formula, symmetry, case, method, result
Ga1 In1 Se1 Te1, Ima2, -1.2% biaxial strain parallel to (001), PET-OMat-S (machine-learned potential), strain-induced change in total energy 1.160 meV per atom; half-trace of the in-plane stress tensor (compression negative) -0.574 GPa
LaIr3Si2 (lanthanum iridium silicide), P6/mmm, -1% biaxial strain parallel to (0001), PET-MAD-S 1.6 (machine-learned potential), strain-induced change in total energy 3.443 meV per atom; half-trace of the in-plane stress tensor (compression negative) -3.315 GPa
Fe4PtPdNi2, Pmm2, -3% biaxial strain in the (100) plane, EAM (force field), strain-induced change in total energy 9.248 meV per atom; half-trace of the in-plane stress tensor (compression negative) -4.563 GPa
TiWO5 (titanium tungsten oxide), Pmm2, "+1.6% uniaxial deformation along [010], cell otherwise fixed", GGA-PBE, strain-induced change in total energy 2.279 meV per atom; uniaxial tensile stress (negative in compression) 3.755 GPa